DFT results

We ran DFT (r2SCAN) on interstitial H adjacent to interstitial H (H_i–H_i) in monoclinic HfO2 (P21/c) (charge 0, C1 symmetry, local vibrational mode: the 4th highest of 4, mainly a rattling of the whole H2 molecule) and found that its fraction of the mode's kinetic energy on the other of the two defect H atoms is 0.57 and its proportion of the vibrational mode's kinetic energy carried by one atom of the defect's hydrogen pair is 0.37.
We ran DFT (r2SCAN) on C incorporated on the Al sublattice adjacent to N incorporated on the O sublattice (CAl–NO) in sapphire (Al2O3) (charge 0, C1 symmetry, local vibrational mode: the 2nd highest of 3) and found that its fraction of the mode's kinetic energy localized on the defect's C atom is 0.73, its KE(O)/KE(mode) for O at 1.36 Å from defect C (higher ratio of 2 such atoms) is 0.08, its mode kinetic energy fraction on O at 1.36 Å from the defect C atom (lower value of 2 such neighbors) is 0.07, its fraction of the mode's kinetic energy localized on the defect's N atom is 0.04 and its angle between the c axis and the displacement of the defect C atom is 90 degrees.